V$_{3}$Mo$_{3}$B$_{4}$ [C2], Cr-on-vanadium substitution (6-fold site), 1 out of 9
functional: LDA
remark: doubtful: it includes the strain energy of another functional's geometry
substitution energy E$_{sub}$: 0.9 eV

InAsF6 [R-3], (11-20) surface, 11.4 Å film
functional: HSE06
electron affinity (EA): 3.3 eV

BaB$_{2}$VO$_{6}$ [R$\bar{3}$], Hg-on-B substitution, 1 out of 8
functional: r2SCAN
unit cell dimension a: 5.055 Å
c-axis length: 16.85 Å
mean distance between the dopant and its 3 nearest neighbours: 2.226 Å
volume change per atom: 5.433 %

AgCu$_{2}$SbTe$_{4}$ [I$\bar{4}$2m], As-on-Te substitution, 1 out of 20
functional: r2SCAN
substitution energy E$_{sub}$: 0.5 eV